Computed values

- tetragonal Ca$_{2}$SeS (P4/mmm): PBEsol ρ 3.338 g/cm³, average nearest-neighbor distance ⟨d$_{NN}$⟩ 2.875 angstrom, mean S–neighbor distance (6 nearest neighbors) 2.875 angstrom, mean Se–neighbor distance (6 nearest neighbors) 2.875 angstrom
- monoclinic SiGe (C2/c), (0 1 0)-oriented surface, 11.8 Å layer with hydrogen surface passivation: PBEsol centre-to-centre vertical distance between the film's highest and lowest atoms other than hydrogen 9.793 angstrom, minimum interatomic distance excluding H atoms 2.346 angstrom